Computed values

periodic (100) heterostructure of rutile-structured TiO2 and SiO2, 1/3 cation-plane stacking, zero stress, P2/m symmetry / r2SCAN+rVV10 (remark: not checked against measurements) / effective coordination number of Si: 6 / largest displacement of Si from its ideal site: 0.11 Å / largest displacement of O from its ideal site: 0.15 Å
Pca2₁ Hf0.5Zr0.5O2 with 6.25% Si on the cation sites, 0% biaxial strain relative to the polar phase's (111) plane, lowest-energy orientation for this phase, one Hf15Zr15Si2O64 SQS cell / r2SCAN+rVV10 / effective coordination number of Si: 4.9 / mean bond length of Si: 1.737 Å / effective coordination number of Hf: 6.4 / mean bond length of Hf: 2.116 Å / effective coordination number of Zr: 6.5 / mean bond length of Zr: 2.132 Å
magnesium- and silicon-codoped wurtzite Al0.75Sc0.25N, with 2.08% and 2.08% of cation sites occupied, respectively, relaxed lattice parameters and positions (zero stress), one Al34Sc12SiMgN48 SQS, no configurational averaging / r2SCAN+rVV10 / effective coordination number of Si: 4.0 / mean bond length of Si: 1.790 Å / effective coordination number of N: 3.8 / mean bond length of N: 1.927 Å
HfO2, tetragonal, S.G. P42/nmc, 6.25% of cation sites occupied by Si, -1% biaxial strain relative to the polar phase's (001) plane, lowest-energy orientation for this phase, one Hf30Si2O64 SQS cell / r2SCAN+rVV10 (remark: the tetragonal cell is distorted, and is tetragonal only on average) / effective coordination number of Si: 4.0 / mean bond length of Si: 1.663 Å / effective coordination number of Hf: 6.4 / mean bond length of Hf: 2.113 Å / effective coordination number of O: 3.0 / mean bond length of O: 2.058 Å
Si-substituted rutile TiO2 (1 Si_Ti per 8-f.u. cell), space group C2/m, zero stress / r2SCAN+rVV10 (remark: not checked against measurements) / effective coordination number of Si: 5.9 / largest displacement of Si from its ideal site: 0.00 Å / largest displacement of O from its ideal site: 0.16 Å
periodic (001) heterostructure of rutile-structured TiO2 and SiO2, 2/1 cation-plane stacking, zero stress, P21/c symmetry / r2SCAN+rVV10 (remark: not checked against measurements) / effective coordination number of Si: 6 / largest displacement of Si from its ideal site: 0.00 Å / largest displacement of O from its ideal site: 0.12 Å
orthorhombic antipolar ZrO2 (space group No. 61, Pbca) containing silicon on 6.25% of its cation sites, -1% biaxial strain relative to the polar phase's (001) plane, lowest-energy orientation for this phase, one Zr30Si2O64 SQS cell / r2SCAN+rVV10 / effective coordination number of Si: 4.7 / mean bond length of Si: 1.762 Å / effective coordination number of Zr: 6.7 / mean bond length of Zr: 2.147 Å / effective coordination number of O: 3.2 / mean bond length of O: 2.099 Å
antipolar orthorhombic (Pbca) HfO2 with Si on 12.5% of the cation sites, with the dopants clustered on neighbouring sites, stress-free, Hf28Si4O64 cell / r2SCAN+rVV10 / effective coordination number of Si: 4.9 / mean bond length of Si: 1.749 Å / effective coordination number of Hf: 6.7 / mean bond length of Hf: 2.128 Å / effective coordination number of O: 3.0 / mean bond length of O: 2.043 Å